Computed values

compound & space group & method & result \\
\hline
Ba2GeS3F2 & Pnma & r2SCAN meta-GGA & band-gap shift per unit pressure 0.3 meV/GPa; calculated hydrostatic deformation potential of the gap (dE_g/dlnV) -0.01 eV; calculated a$_{V}$ (lowest direct gap) -1.48 eV; incompressibility K 44.4 GPa \\
Sr$_{2}$Mg$_{12}$Ga$_{7}$ & No. 147 & r2SCAN meta-GGA & Mg–Ga nearest-neighbor distance 2.78 angstrom; Sr–Ga nearest-neighbor distance 3.39 angstrom \\
Mg$_{7}$PtGe$_{2}$ & No. 156 & r2SCAN meta-GGA & shear modulus μ 35.2 GPa; elastic modulus 88.6 GPa; Poisson ratio 0.26; D$_{calc}$ 4.18 g/cc; incompressibility K 60.9 GPa; A^U 0.53 \\
HfPt$_{5}$Au$_{2}$ & No. 139 & r2SCAN meta-GGA & atomic volume 16.3 Å3/atom \\